First-principles data

According to GGA-PBEsol, Ru solute at the Σ5 (310)[001] STGB in bcc Mo (solute coverage 1.27 atoms/nm²) (remark: the same calculation in r2SCAN missed its lab check) has a segregation energy from its most stable site in bulk Mo (negative if bound) (most stable site) of -0.66 eV.